Calculated properties

formula & space group & functional & result \\
\hline
orthorhombic Ca$_{5}$Pt$_{2}$Au$_{2}$ & Cmce & r²SCAN & V$_{zz}$ at the Pt nucleus -17.2 ×10²¹ V/m²; EFG asymmetry parameter η at the Pt site 0.12; V$_{zz}$ at the Au nucleus 1.29 ×10²¹ V/m²; EFG asymmetry parameter η at the Au site 0.32; magnitude of e²qQ/h at the Au site 17.1 MHz; highest pure quadrupole resonance frequency of gold 8.69 MHz \\
La3Ag3Al & C2/m & r²SCAN & V$_{zz}$ at the Al nucleus 1.50 ×10²¹ V/m²; EFG asymmetry parameter η at the Al site 0.09; magnitude of e²qQ/h at the Al site 5.33 MHz; highest pure quadrupole resonance frequency of aluminum 1.59 MHz \\
tetragonal Zr$_{3}$Cu$_{2}$Au & P4mm & r²SCAN & V$_{zz}$ at the Au nucleus -8.05 ×10²¹ V/m²; EFG asymmetry parameter η at the Au site 0.00; magnitude of e²qQ/h at the Au site 106 MHz; highest pure quadrupole resonance frequency of gold 53.2 MHz \\
orthorhombic Sr$_{2}$Au$_{2}$Al & Fdd2 & r²SCAN & V$_{zz}$ at the Au nucleus -25.7 ×10²¹ V/m²; EFG asymmetry parameter η at the Au site 0.35 \\
orthorhombic Cs$_{6}$AuH$_{4}$ & Cmcm & r²SCAN+rVV10 & V$_{zz}$ at the Au nucleus 10.5 ×10²¹ V/m²; EFG asymmetry parameter η at the Au site 0.88; magnitude of e²qQ/h at the Au site 138 MHz; highest pure quadrupole resonance frequency of gold 77.5 MHz \\
orthorhombic Ru$_{3}$AuAl$_{4}$ & Pmmm & r²SCAN & V$_{zz}$ at the Au nucleus 34.3 ×10²¹ V/m²; EFG asymmetry parameter η at the Au site 0.24; magnitude of e²qQ/h at the Au site 454 MHz; highest pure quadrupole resonance frequency of gold 229 MHz \\
orthorhombic Sr$_{3}$PtAg & Cmmm & r²SCAN & V$_{zz}$ at the Pt nucleus 8.22 ×10²¹ V/m²; EFG asymmetry parameter η at the Pt site 0.68 \\
orthorhombic Ca$_{2}$Pd$_{2}$Pt & Immm & r²SCAN & V$_{zz}$ at the Pt nucleus 19.1 ×10²¹ V/m²; EFG asymmetry parameter η at the Pt site 0.49 \\
hexagonal LaPd$_{3}$PtB & P6/mmm & r²SCAN & V$_{zz}$ at the Pt nucleus -18.0 ×10²¹ V/m²; EFG asymmetry parameter η at the Pt site 0.00 \\
orthorhombic BaHgSiSe$_{4}$ & Ama2 & r²SCAN+rVV10 & V$_{zz}$ at the Hg nucleus -23.2 ×10²¹ V/m²; EFG asymmetry parameter η at the Hg site 0.45 \\
hexagonal CoPd$_{3}$ & P6$_{3}$/mmc & r²SCAN & V$_{zz}$ at the Co nucleus 0.56 ×10²¹ V/m²; EFG asymmetry parameter η at the Co site 0.59; magnitude of e²qQ/h at the Co site 5.69 MHz; highest pure quadrupole resonance frequency of cobalt 1.18 MHz; V$_{zz}$ at the Pd nucleus 1.16 ×10²¹ V/m²; EFG asymmetry parameter η at the Pd site 0.77 \\
LaNiPtZn & R3m & r²SCAN & V$_{zz}$ at the Pt nucleus 29.3 ×10²¹ V/m²; EFG asymmetry parameter η at the Pt site 0.00 \\
trigonal CaMgHgCl$_{6}$ & P-31c & r²SCAN+rVV10 & V$_{zz}$ at the Hg nucleus 3.00 ×10²¹ V/m²; EFG asymmetry parameter η at the Hg site 0.00; magnitude of e²qQ/h at the Hg site 28.0 MHz; highest pure quadrupole resonance frequency of mercury 14.0 MHz \\
La5Ag & Cm & r²SCAN & V$_{zz}$ at the Ag nucleus -5.23 ×10²¹ V/m²; EFG asymmetry parameter η at the Ag site 0.10 \\
orthorhombic ZrIrZn$_{2}$ & Pmmn & r²SCAN & V$_{zz}$ at the Ir nucleus -8.35 ×10²¹ V/m²; EFG asymmetry parameter η at the Ir site 0.40 \\
monoclinic PtCu$_{3}$Au$_{4}$ & C2/m & r²SCAN & V$_{zz}$ at the Pt nucleus 7.14 ×10²¹ V/m²; EFG asymmetry parameter η at the Pt site 0.86 \\
CuAg4Au4 & I4/mmm & r²SCAN & V$_{zz}$ at the Au nucleus 1.67 ×10²¹ V/m²; EFG asymmetry parameter η at the Au site 0.51; magnitude of e²qQ/h at the Au site 22.0 MHz; highest pure quadrupole resonance frequency of gold 11.5 MHz \\
tetragonal Sc$_{2}$AuGa$_{2}$ & P4/mbm & r²SCAN & V$_{zz}$ at the Au nucleus 6.34 ×10²¹ V/m²; EFG asymmetry parameter η at the Au site 0.00 \\
hexagonal AgAu$_{3}$ & P6$_{3}$/mmc & r²SCAN & V$_{zz}$ at the Au nucleus -3.96 ×10²¹ V/m²; EFG asymmetry parameter η at the Au site 0.29; magnitude of e²qQ/h at the Au site 52.4 MHz; highest pure quadrupole resonance frequency of gold 26.6 MHz \\
InIrF6 & C2/m & r²SCAN+rVV10 & V$_{zz}$ at the Ir nucleus 8.87 ×10²¹ V/m²; EFG asymmetry parameter η at the Ir site 0.38 \\
hexagonal ordered Mg$_{0.5}$Zn$_{1.5}$Pt & P6/mmm & r²SCAN & V$_{zz}$ at the Pt nucleus -17.4 ×10²¹ V/m²; EFG asymmetry parameter η at the Pt site 0.48 \\
orthorhombic Ti$_{3}$Pt$_{4}$Si$_{4}$ & Immm & r²SCAN & V$_{zz}$ at the Pt nucleus -9.46 ×10²¹ V/m²; EFG asymmetry parameter η at the Pt site 0.31 \\
tetragonal HfNiPt$_{6}$ & P4/mmm & r²SCAN & V$_{zz}$ at the Hf nucleus -4.24 ×10²¹ V/m²; magnitude of e²qQ/h at the Hf site 346 MHz; highest pure quadrupole resonance frequency of hafnium 74.1 MHz \\
rhombohedral AuSn$_{2}$Te & R3m & r²SCAN+rVV10 & V$_{zz}$ at the Au nucleus -7.46 ×10²¹ V/m²; EFG asymmetry parameter η at the Au site 0.00; magnitude of e²qQ/h at the Au site 98.6 MHz; highest pure quadrupole resonance frequency of gold 49.3 MHz \\